Simulation summary

BaZrV2O8 (space group P-3m1, No. 164), conduction electrons by r2SCAN + SOC => thermoelectric power at 600 K and a carrier density of 1e+18 cm⁻³ -690 uV/K, thermoelectric power at 600 K and a carrier density of 1e+19 cm⁻³ -493 uV/K, thermoelectric power at 600 K and a carrier density of 1e+20 cm⁻³ -298 uV/K, thermoelectric power at 600 K and a carrier density of 1e+21 cm⁻³ -126 uV/K
cubic spinel CoFe2O4 by r2SCAN+U and HSE06 => static dielectric constant 16 [experiment: static permittivity = 10 (inverse spinel, polycrystal, 298 K, approximate, at 6.6 cm wavelength)]
Zn2Ti3O8 (space group P4332), holes by HSE06 + SOC => thermoelectric power at 900 K and a carrier density of 1e+18 cm⁻³ 825 uV/K, thermoelectric power at 900 K and a carrier density of 1e+19 cm⁻³ 627 uV/K, thermoelectric power at 900 K and a carrier density of 1e+20 cm⁻³ 428 uV/K, thermoelectric power at 900 K and a carrier density of 1e+21 cm⁻³ 231 uV/K
BaYCuSeS2 (space group Cmcm, No. 63), positive charge carriers (holes) by r2SCAN + SOC => peak relaxation-time-normalized power factor at 300 K with S at least 100 μV K⁻¹ in absolute value 8.5 ×10¹⁰ W/(m K² s)
Sr2Bi (space group I4/mmm, No. 139), positive charge carriers (holes) by HSE06 + SOC => maximum S²σ/τ at 300 K 4.0 ×10¹⁰ W/(m K² s), maximum S²σ/τ at 600 K 5.0 ×10¹⁰ W/(m K² s), maximum S²σ/τ at 900 K 4.7 ×10¹⁰ W/(m K² s)
BaGa2As2O7 (space group R32) by r²SCAN => specific heat at constant volume at 298 K 0.427 kJ/(kg K)
Y2SiO4(CO3) (space group P-1, No. 2) by r²SCAN => high-frequency dielectric constant ε∞ 3.31, ionic permittivity 7.55, refractive index (RI) 1.82, double refraction 0.087, below-bandgap Fresnel reflectance 0.084, optical polarizability 13.0 Å³ per formula unit [experiment: refractive index = 1.824 (iimoriite, at 589 nm, triclinic mineral)]
Y2NiTiO6 (space group P2_1/c, No. 14) by r2SCAN+U => lattice vibrational free energy at 50 K 64 meV per atom, lattice vibrational free energy at 100 K 63 meV per atom, lattice vibrational free energy at 200 K 55 meV per atom, lattice vibrational free energy at 298 K 39 meV per atom, lattice vibrational free energy at 600 K -45 meV per atom, lattice vibrational free energy at 1000 K -213 meV per atom